Simulation summary

MgMnCo4 [F-43m] by PBE -> energy of formation 0.0 eV/atom
BiAu₃Se₃ [R3c] by r²SCAN+D4 -> energy of formation -0.2 eV/atom
MgSn₂F₆ [Fdd2] by r2SCAN -> energy of formation -2.8 eV/atom
Na₃Al₇P₈ [P3m1] by r²SCAN+rVV10 -> energy of formation -0.6 eV/atom
NaAlSn₂ [P2₁2₁2₁] by PBE -> energy of formation -0.1 eV/atom
CsMnP [P4/nmm] by r2SCAN -> energy of formation -0.7 eV/atom
Heusler Ru2TiSn [Fm-3m] by r²SCANh -> energy of formation -0.8 eV/atom
cubic Laves phase EuPt₂ by r2SCAN -> energy of formation -1.1 eV/atom
Li2O [P-62m] by r2SCAN -> energy of formation -1.9 eV/atom; vs measured: Li2O (Fm-3m): formation enthalpy -596 kJ/mol (298 K)
Sr₂BiScO₆ [P2₁/c] by PBE -> energy of formation -2.4 eV/atom
Ru₂TiSb [I4/mmm] by r2SCAN -> energy of formation -0.5 eV/atom
ThB₂C₂ [P4/mbm] by r2SCAN -> energy of formation -0.5 eV/atom